interstitial O at the Σ5 (210)[001] symmetric tilt grain boundary in fcc Cu, one O atom per 0.14 nm² of GB area, tension normal to the GB at 0 K, lateral lattice parameters fixed, 30-site bicrystal, minimum width 3.6 Å, GB spacing 12 Å, strain relative to the length of the clean bicrystal / DFT-r2SCAN / distance between the Cu-O neighbours that the load stretches most (at 0% strain) 2.06 Å / maximum void radius under 0% tensile strain, atomic radii not subtracted 1.8 angstrom